ZnS [F-43m], Mg on Zn's site at the Zn core of the 30° Shockley partial, Burgers vector 1/6⟨112⟩, line along ⟨110⟩, glide plane (111), core structure: glide set, unreconstructed, one defect per 15.2 Å of line; HSE06 on r2SCAN geometries (remark: not checked against measurements); equilibrium charge state q at the dislocation core for E_F = E_VBM + E_g/2: 0.00 e; ground-state charge of the defect in bulk material away from the dislocation, E_F at the middle of the band gap: 0.00 e
single La interstitial in amorphous SiOₓ, x = 1.75, Fermi level in the centre of the gap; PBEsol on r2SCAN geometries (remark: not checked against measurements; the glass is a bond-switching model); charge state with the lowest formation energy: 1 e
an extra La atom in amorphous Zr2Al2O7, Fermi level at mid-gap; DD-PBE0 on r2SCAN geometries (remark: not checked against measurements; a learned potential made the glass); charge state with the lowest formation energy: 3 e